clean monoclinic ZrO2(001), ordered monolayer of the alcohol C10H5F17O (R-OH → RO* + H*, R = 1H,1H,2H,2H-perfluorodecyl, H* on a surface anion), packing density 3.73 molecules/nm², 1 per supercell | r2SCAN+rVV10 on rev-vdW-DF2 geometries (remark: this kind of calculation missed its lab check; such changes were mostly too negative; the surface may rebuild to a lower form) | change in work function on coating (the step in the vacuum level, with no band bending) 0.76 eV